DFT results

With r²SCAN + a Boltzmann-Landauer line model, we obtain for a polycrystalline C54 TiSi2 interconnect line with no liner (trench twice as deep as wide, 295 K, diffuse walls, grains as long as the conductor is wide) (remark: not checked against measurements; some of the line model's inputs missed their lab checks; the comparison may favor copper) a R/R_Cu for a Cu reference with 1 nm liner at 10 nm trench width of 3.22, a R/R_Cu for a Cu reference with 1 nm liner at 20 nm trench width of 4.28 and a R/R_Cu for a Cu reference with 1 nm liner at 50 nm trench width of 5.33.
Calculations on Ni2Ga (space group P63/mmc) (r2SCAN structure) with LAK + Boltzmann transport with a constant mean free path (remark: not checked against measurements; the lattice has imaginary phonons at 295 K in one or more functionals) yield an orbital magnetoresistance with the field perpendicular to the current (three-axis average, field × mean free path = 100 T nm) of 0.39 %, an orbital magnetoresistance with the field perpendicular to the current (three-axis average, field × mean free path = 1000 T nm) of 16 %, a longitudinal orbital magnetoresistance Δρ/ρ at Bℓ = 100 T nm, averaged over three axes of 0.14 % and a longitudinal orbital magnetoresistance Δρ/ρ at Bℓ = 1000 T nm, averaged over three axes of 3.9 %.
Calculations on bond scission in a free NiI(NH2) molecule to form NiI and NH2 with CCSD(T)//ωB97X-D3(BJ) (remark: not checked against measurements) yield a bond cleavage energy at 0 K of 2.94 eV.
Calculations on a vacancy of As in zinc-blende GaAs (space group F-43m) (charge +2, spin 1/2, about C3v symmetry, nucleus: As with 4 Ga at 2.45 to 2.46 Å, 6.02 Å from the atom with the most spin, mean of 3 alike) with r²SCAN on HSE06 geometries (remark: this charge is never the stable one) yield a Voronoi atomic spin population ρ of 0.008 electrons.
Calculations on Hf0.5Zr0.5O2 (polar orthorhombic Pca2₁) doped with Ca on 3.12% of the cation sublattice and charge-balanced by vacancies on 1.56% of O sites ((001) film at +1% biaxial strain, one quasi-random Zr16Hf15CaO63 cell) with r²SCAN+rVV10 yield a volume per cation site of 34.15 Å^3, a mean polar shift of the anions from ideal fluorite positions of 0.266 Å and a mean in-plane stress (tensile positive) of 4.4 GPa.
With PW6B95-D3(BJ)//ωB97X-D3(BJ), we obtain for the gas-phase protolysis Pt(CH3)2(cod) + CH3OH → Pt(CH3O)(CH3)(cod) + CH4 (cod: 1,5-cyclooctadiene) (remark: the same calculation in ωB97M-V missed its lab check on transition metals' reaction enthalpies) a heat of reaction ΔH at 298 K of -33.1 kJ/mol.
With r2SCAN, we obtain for the 24 In atoms in amorphous InGaZnO4 (defect-free, quenched sample 5) (remark: not checked against measurements; a learned potential made the glass) a mean initial-state 1s binding energy of the 12 In atoms bound to 5 O minus that of all In atoms of -0.01 eV and a mean initial-state 1s binding energy of the 11 In atoms bound to 6 O minus that of all In atoms of 0.00 eV.
Calculations on P at an interstitial site in tetragonal GeSi3 (space group P-4m2) (an ordered alloy) with r²SCAN with HSE06 band edges (remark: a lower state may be missing; this method missed its lab check) yield a highest stable charge q of 1 e and a lowest stable charge state of -1 e.
With HSE06+rVV10 on r²SCAN+rVV10 geometries, we obtain for Mo single atom on free-standing 1L h-BN with a 5-7-7-5 Stone-Wales defect (where it lands from above, in a periodic sheet of 72 atoms) (remark: the atom heals the defect) a highest occupied molecular orbital (HOMO) energy with respect to the vacuum on the atom's side of the sheet of -4.53 eV and a LUMO energy referenced to vacuum at the atom-bearing face of -1.79 eV.
Calculations on aqueous [Co(O2)(H2O)5]⁺ (octahedral, quintet, ligand bound by 1 O; ligand, in any protonation state: peroxide) with ωB97M-V/SMD//B3LYP-D4 with no outer waters (remark: a ligand is largely a radical, so the oxidation state is only formal) yield a Wiberg bond order between cobalt and the coordinating oxygen of the ligand of 0.22, a WBI_min(Co–OH2) of 0.15 and a largest Wiberg index between cobalt and any aqua ligand of 0.16.
Calculations on the bcc W(110) / 4 atomic planes of hcp Ti(0001) / hcp Ru(0001) junction (listed from the bottom up, matched at 10:9:12 surface cells, strained by up to 3.8%, each crystal's close-packed rows turned from the last one's by 0° then 29°) with r2SCAN (remark: an idealized interface) yield a Ti–Ru interlayer distance (Ru on top) of 2.14 Å and a shortest Ti–Ru bond length at the upper Ti/Ru interface of 2.36 Å.
With r²SCAN+rVV10, we obtain for a surface O atom (bonded to 2 H and 2 Al; donating an H bond to Cl, donating 2 H bonds to O; level with the adsorbate-free surface's top heavy atom) beside reacted HCl (split into Cl (with no bond to the surface) and H (on O)) on hydroxylated α-Al2O3 (0001) facet with bridge-bonded OH at a surface concentration of 15.3/nm² (coverage 0.73 per nm²) (remark: other products may be lower) a minimum O–H bond length of 0.99 Å, a maximum O–H bond length of 1.06 Å, a minimum O–Al bond length of 1.89 Å, a maximum O–Al bond length of 2.10 Å, a r(H···O) of the shortest donated H-bond of 1.99 Å and a H···A contact length of the donated hydrogen bond (A = Cl) of 1.75 Å.
Calculations on Ge on the Al site in AlN (net spin 0 μB at charge +1 and 1 μB at charge 0) with r2SCAN (remark: one charge is never the lowest (negative U); from an extrapolated curve; such values missed their lab check) yield a ΔE_rel at q = 0, initial geometry q = +1 of 1.16 eV and an electron–phonon coupling strength (Huang–Rhys factor) in charge state 0, from the geometry of charge state +1 of 24.
With RPBE on rescaled PBEsol geometries, we obtain for the (11 9 -1)-oriented surface of cubic Cu (space group Fm-3m) (unreconstructed, vicinal to (110)) (remark: not checked against measurements) a work function Φ of 4.2 eV.
Calculations on a shorted capacitor of tetragonal (P4mm) BaTiO3 (001) between SrO-ended SrRuO3(001) electrodes (17 cation planes thick, ending in TiO2, at -1% biaxial strain, cubic perovskite SrRuO3 strained to fit the film, abrupt single-domain model, planes counted from the interface that the polarization points away from) with r²SCAN+rVV10 (remark: not checked against measurements) yield a layer-averaged cation Bader charge (cation layer 13) of 2.29 e, a layer-averaged cation Bader charge (cation layer 14) of 1.56 e, a layer-averaged cation Bader charge (cation layer 15) of 2.30 e, a layer-averaged cation Bader charge (cation layer 16) of 1.56 e and a layer-averaged cation Bader charge (cation layer 17) of 2.28 e.
Calculations on F atom loss from gaseous SnF2(OH)2 to form SnF(OH)2 with PBE0-D3(BJ)//ωB97X-D3(BJ) (remark: not checked against measurements) yield a bond cleavage energy at 0 K of 4.54 eV.
Calculations on the reaction Mo(Cp)* + H* → Mo* + CpH* on Mo/Si-terminated tetragonal MoSi2(110) with RPBE//rev-vdW-DF2 (remark: the saddle has no imaginary mode on a rigid slab; the saddle is only one stage's, and another may be higher; DFT didn't follow the whole path) yield an activation energy relative to the separately adsorbed reactants of 2.42 eV.
With rev-vdW-DF2//r²SCAN+rVV10, we obtain for the reaction Mo(PhEt)2 → C16H19Mo* + H* (by C-H scission; Mo(PhEt)2 = bis(ethylbenzene)molybdenum) at a full inhibitor layer of pyridine (bound by pyridine → C5H4N* + ½ H2; 4.7 per nm²), less one molecule per cell, on clean W(110) surface (1.48 nm² cell) (remark: not checked against measurements; a spectator ligand has slipped on or left its metal; other bonds change too; the inhibitors move aside, over an unknown barrier) an Ea from the adsorbed state of 1.36 eV.
Calculations on the reaction TiNBr3* → TiBr3* + N* on N/Ti-terminated TiN(100) with harmonic transition-state theory on r²SCAN+rVV10//rev-vdW-DF2 (remark: the same calculation in rev-vdW-DF2 missed its lab check on barriers; the saddle has no imaginary mode on a rigid slab) yield a decadic logarithm of the forward rate coefficient in s⁻¹ at 200 °C of -16.0, a decadic logarithm of the forward rate coefficient in s⁻¹ at 300 °C of -10.9, a decadic logarithm of the forward rate coefficient in s⁻¹ at 400 °C of -7.4 and a log10 of the reverse rate coefficient in s⁻¹ per surface site at 300 °C, for unit coverages of the reacting species of 11.4.
With r²SCAN+rVV10, we obtain for the reaction Ni(CO)4 → Ni(CO)3* + CO* (dissociative adsorption) on Rh(111) clean surface (0.99 nm² cell) (remark: r2SCAN+rVV10's magnetism here may be an artefact) a change in the pre-reaction adsorption energy on including ZPE of -0.02 eV and a zero-point vibrational contribution to the energy of reaction, with the separated reactants as the zero of energy and the product as the final state of -0.02 eV.
Calculations on gaseous SiF3(OSiMe3) (name: trifluoro(trimethylsiloxy)silane) with ωB97X-D3(BJ) yield a Hirshfeld charge of the silicon centre of 0.64 e, a Hirshfeld charge on each F atom of -0.19 e and a Hirshfeld charge on the trimethylsiloxo ligand of -0.08 e.
With PBEsol with a finer k-mesh on r²SCAN+rVV10 geometries, we obtain for FE BaTiO3 (tetragonal, P4mm, (001) orientation) between the Ir-terminated faces of two IrAl(001) electrodes shorted together (17 cation planes thick, ending in BaO, CsCl-type IrAl strained to fit the film, abrupt single-domain model) (remark: the same calculation in HSE06 missed its lab check; the electrode is strained by up to 6.2%; carriers spilled into the film in r2SCAN+rVV10, so barriers and fields reflect a pinned band edge, not the interface) a Schottky barrier for electrons ΦBn (P away from the contact) of -0.25 eV, an electron barrier height for polarization directed toward the interface of 0.57 eV, a hole Schottky barrier height with polarization pointing away from the interface of 2.09 eV and a hole barrier height for polarization directed toward the interface of 1.28 eV.
With TASK, we obtain for a silicon dangling bond with three oxygen back bonds near the interface between SiO2 and Si(001) (model 3) (3.6 Å into the amorphous SiO2 from interface 2) (remark: one site in one model; one charge is only metastable; the same calculation in HSE06 missed its lab check) a +1/0 CTL with respect to the VBM of Si of -0.31 eV and a 0/-1 CTL with respect to the VBM of Si of 1.78 eV.
Calculations on the reaction Si-H + HF → Si-F + H2 of one molecule with one Si-H bond in amorphous SiCN:H with a hydrogen content of 39 at.% (simulation cell Si36N22C28H54) (lowest found in a search over such bonds) with r²SCAN on r²SCAN+rVV10 geometries (remark: the same calculation in r2SCAN+rVV10 missed its lab check on reaction energies; the glass is a bond-switching model) yield a reaction energy ΔE (from the isolated molecule and bare glass, byproduct released as gas, negative if favorable) of -1.60 eV.